Simulation summary

Calculations on tetragonal Ca2MgGa3Al4 (space group P-4m2) with r2SCAN meta-GGA yield an unscreened Drude plasma frequency ħω_p of 3.88 eV, a minimum principal-axis bare plasma energy ħω_p,min of 1.93 eV, a lowest plasmon energy ħω_pl of 13.32 eV, an α_s (opaque sample) of 41 %, a daylight transmittance of a 10 nm film of 14 % and a width of the hyperbolic frequency range of 0.28 eV. Calculations on monoclinic Tl3Cr2PuSe6 (space group C2/m) with r2SCAN+rVV10 yield a Pu 5f orbital occupancy per atom of 5.4, a normalized first moment of the occupied Pu 5f projected density of states about E_F of -0.80 eV, a Se 4p orbital occupancy per atom of 4.5 and a normalized first moment of the occupied Se 4p projected density of states about E_F of -3.11 eV. With r2SCAN meta-GGA, we obtain for tetragonal Na2Cm2Ti3O10 (space group I4/mmm) a Cm 6d orbital occupancy per atom of 1.1, a center of gravity of occupied Cm 6d states relative to the valence band edge E_v of -3.19 eV, a Cm 5f orbital occupancy per atom of 7.1, a center of gravity of occupied Cm 5f states relative to the valence band edge E_v of -1.41 eV, a Ti 3d orbital occupancy per atom of 2.0 and a DOS-weighted average of E − E_VBM over occupied Ti 3d states of -3.49 eV. With r2SCAN+U, we obtain for triclinic Fe3VSb2(PO4)6 (space group P1) an effective valence band density of states (300 K) of 1e+21 cm^-3, an energy offset ΔE to the next same-spin valence band of 0.05 eV and a depth of the opposite-spin valence-band top below the VBM of 1.52 eV. With r2SCAN with spin–orbit coupling, we obtain for tetragonal BaAg2Se2 (space group I4/mmm) a spin splitting of the valence band of 0.00 meV, a linear spin-splitting coefficient for holes of 0.00 eV Å, a SOC-induced conduction-band spin splitting of 0.00 meV and a k-linear conduction-band spin-splitting coefficient of 0.00 eV Å. Calculations on orthorhombic Ba2BiAlTe5 (space group Cmc2_1) with r2SCAN+rVV10 yield an atomic volume of 36.0 A^3/atom. Calculations on monoclinic YCrTiO6 (space group Cc) with r2SCAN+U yield an average spin moment per Cr atom including induced moments of 1 μ_B. With r2SCAN+rVV10, we obtain for Ca2P (space group Fm-3m) a mean Bader charge on calcium atoms of 1.29 e and a mean Bader charge on phosphorus atoms of -2.58 e. With r2SCAN+U, we obtain for monoclinic KUGeO5 (space group C2/c) a K 3p orbital occupancy per atom of 6.0, a DOS-weighted average of E − E_VBM over occupied K 3p states of -11.85 eV, a U 6d orbital occupancy per atom of 1.6, a DOS-weighted average of E − E_VBM over occupied U 6d states of -3.83 eV, a U 5f orbital occupancy per atom of 2.5 and a DOS-weighted average of E − E_VBM over occupied U 5f states of -1.50 eV. Calculations on HfAg4 (space group I4/m) with r2SCAN meta-GGA yield a density of states at the Fermi level with spin-orbit coupling of 0.22 per eV per atom. With r2SCAN+rVV10, we obtain for monoclinic Ba2Ti3Se8 (space group C2/m) a formation energy of -1.56 eV per atom. Calculations on trigonal Bi3TeCl7 (space group P3m1) with r2SCAN+rVV10 yield an E(VB) − E(VB−1) of 0.19 eV.